1. Ca₄MgZnP₂As₂ [Cm]: PBEsol (remark: doubtful) static dielectric constant κ 17.0
2. Cd₃SbClI₂ [Pm]: r2SCAN mh* (harmonic average over directions) 0.262 m_0
3. MgAu2GeO4 [I-4]: MS2 DOS near EF (about ±0.2 eV) 0.401 states/eV per atom
4. Cs₅F₄Cl [C2/m]: r2SCAN shortest F–neighbor distance in the first coordination shell 2.943 Å, largest F–ligand distance in the first coordination shell 3.349 Å
5. Sr₂ScAgO₄ [P4/mmm]: CAM-B3LYP theoretical E_gap 6.34 eV
6. ordered Hf₀.₅Zr₀.₅Rh₃ [P4/mmm]: r2SCAN+SOC V/N 15.1 Å3/atom
7. AgNaCdSiS₄ [I-4]: HSE06 theoretical E_gap 2.57 eV
8. ordered Ge₀.₃₇₅Si₀.₆₂₅ [R3m]: r2SCAN lowest Γ-point phonon frequency excluding acoustic modes (imaginary reported as negative) 72.04 cm-1